* Zr₄Cr [I4/m]: r²SCAN product of resistivity and electron mean free path along the least favourable axis 21.3 ×10⁻¹⁶ Ω m²
* MgZrAu4 [Cmmm]: r²SCAN product of resistivity and electron mean free path along the least favourable axis 21.5 ×10⁻¹⁶ Ω m²
* TiFeSi [P6̄2m]: r²SCAN product of resistivity and electron mean free path along the least favourable axis 38.5 ×10⁻¹⁶ Ω m²
* Fe₂Ni₃Pd₄ [C2/m]: r²SCAN product of resistivity and electron mean free path along the least favourable axis 16.2 ×10⁻¹⁶ Ω m², spin polarization P of the electric current 67 %
* Nb₆RuZn [I4/mmm]: r²SCAN product of resistivity and electron mean free path along the least favourable axis 26.3 ×10⁻¹⁶ Ω m²
* ZrZn₂Si [P4/mmm]: r²SCAN product of resistivity and electron mean free path along the least favourable axis 17.3 ×10⁻¹⁶ Ω m²
* ScRh₂P₂ [I4/mmm]: r²SCAN product of resistivity and electron mean free path along the least favourable axis 31.4 ×10⁻¹⁶ Ω m²
* CaMgCuAl [C2/m]: r²SCAN product of resistivity and electron mean free path along the least favourable axis 18.8 ×10⁻¹⁶ Ω m²
* Mn6Co5Ir [Immm]: r²SCAN product of resistivity and electron mean free path along the least favourable axis 12.3 ×10⁻¹⁶ Ω m², spin polarization P of the electric current 68 %
* Pd8Au3 [C2/m]: r²SCAN product of resistivity and electron mean free path along the least favourable axis 12.1 ×10⁻¹⁶ Ω m², spin polarization P of the electric current 33 %
* Ni₈Ru [I4/mmm]: r²SCAN product of resistivity and electron mean free path along the least favourable axis 8.24 ×10⁻¹⁶ Ω m², spin polarization P of the electric current 48 %
* PdIn₃Sn [C2/m]: r²SCAN product of resistivity and electron mean free path along the least favourable axis 16.5 ×10⁻¹⁶ Ω m²